| compound | symmetry | case | functional | mean B–N distance over 3 neighbors of the defect B atom in a 72-site cell with one k-point [angstrom] |
|---|---|---|---|---|
| wurtzite AlN | P63mc | B on Al's site next to S on N's site, charge -1, Cs symmetry | PBEsol at r2SCAN's lattice | 1.661 |